Calculated properties

At the GGA-PBEsol level, a film with its surfaces parallel to the (0001) planes of Co3Nb (about 14 Å thick, with copper in place of the outermost cobalt) shows an average distance from each atom to its closest neighbor of 2.456 Å, a thickness between the outermost atoms of 12.58 Å and a first-neighbor distance from a substitutional site to the film's host atoms of 2.563 Å.
According to HSE, the (10-11) surface of CaSnO3 in R-3 (4.5 Å film) has an average distance from each atom to its closest neighbor of 2.105 Å, an extent of the slab's atomic coordinates along the surface normal of 3.113 Å and a minimum atomic pair distance r_min of 2.039 Å.
At the r²SCAN level, rhombohedral Sn4AuNi2 (10-11) in R-3m, no. 166 (7.2 Å thick film) shows an average distance from each atom to its closest neighbor of 2.591 Å, an extent of the slab's atomic coordinates along the surface normal of 5.744 Å and a minimum atomic pair distance r_min of 2.530 Å.
At the GGA-PBEsol level, tetragonal Sn6Co4Y (001) in I-42m, no. 121 (13.9 Å thick film) shows an average distance from each atom to its closest neighbor of 2.560 Å, an extent of the slab's atomic coordinates along the surface normal of 13.53 Å and a minimum atomic pair distance r_min of 2.433 Å.
At the HSE level, orthorhombic Cd2BeO3 (110) in Cmc21, no. 36 (15.0 Å thick film) shows an average distance from each atom to its closest neighbor of 1.810 Å, an extent of the slab's atomic coordinates along the surface normal of 14.34 Å and a minimum atomic pair distance r_min of 1.613 Å.
According to r2SCAN+rVV10, a 2D form of orthorhombic PtS2 in Pbca, no. 61 (3 monolayers) has an average distance from each atom to its closest neighbor of 2.182 Å, a thickness between the outermost atoms of 9.325 Å and an average spacing between adjacent layers of 4.016 Å.
According to r²SCAN, the (100) surface of ε1-Cu3Ge in Pmmn (4.2 Å film) has an average distance from each atom to its closest neighbor of 2.558 Å, an extent of the slab's atomic coordinates along the surface normal of 2.225 Å and a minimum atomic pair distance r_min of 2.553 Å.
According to r²SCAN, tetragonal AlIn2NAs2 (100) in I-4m2, no. 119 (7.9 Å thick film) has an average distance from each atom to its closest neighbor of 2.298 Å, an extent of the slab's atomic coordinates along the surface normal of 6.645 Å and a minimum atomic pair distance r_min of 2.135 Å.
According to GGA-PBEsol, the (11-20) surface of Ba2PtNi in R3m (8.6 Å film) has an average distance from each atom to its closest neighbor of 2.747 Å, an extent of the slab's atomic coordinates along the surface normal of 6.676 Å and a minimum atomic pair distance r_min of 2.406 Å.
According to GGA-PBEsol, the (311) surface of Pu3Ga in Pm-3m (5.4 Å film) (remark: not the ground state) has an average distance from each atom to its closest neighbor of 2.940 Å, an extent of the slab's atomic coordinates along the surface normal of 4.079 Å and a minimum atomic pair distance r_min of 2.877 Å.
At the r²SCAN level, hexagonal InAu2Ca (10-10) in P63/mmc, no. 194 (8.1 Å thick film) shows an average distance from each atom to its closest neighbor of 2.864 Å, an extent of the slab's atomic coordinates along the surface normal of 6.579 Å and a minimum atomic pair distance r_min of 2.761 Å.
According to r²SCAN, rhombohedral Bi2AuSb (10-10) in R-3m, no. 166 (3.7 Å thick film) has an average distance from each atom to its closest neighbor of 2.803 Å, an extent of the slab's atomic coordinates along the surface normal of 2.957 Å and a minimum atomic pair distance r_min of 2.681 Å.